Q: What does DFT (PBEsol) give for Cd5BeS3Se3 [P3m1]?
A: The energy of formation is -0.6 eV/atom.

Q: What does BLYP give for Ba2IrPtIn4 [Amm2, No. 38] (remark: doubtful)?
A: The density of states within about 0.2 eV of the Fermi level is 0.435 states/eV per atom.

Task: estimate the vdW-DF-cx result for Ge3C [Imm2].
Answer: density of states within about 0.2 eV of the Fermi level 0.075 states/eV per atom

Task: estimate the DFT (PBEsol) result for Zr4CdC3 [P6_3/mmc, No. 194].
Answer: volume 15 Å³/atom